First-principles data

formula & symmetry & case & method & result \\
\hline
Ba$_6$Bi$_3$N$_2$ & I4/mmm, no. 139 & +1% [110] uniaxial strain & PBEsol & near-Fermi-level density of states (DOS, window half-width ≈ 0.4 eV) 1.133 states/eV per atom; E$_{strain}$ 0.576 meV/atom; longitudinal stress in uniaxial tension (+) or compression (−) 0.420 GPa \\
Sn3Si3C4Ge2 & P3m1 & at 4 GPa & r2SCAN & near-Fermi-level density of states (DOS, window half-width ≈ 0.4 eV) 0.124 states/eV per atom \\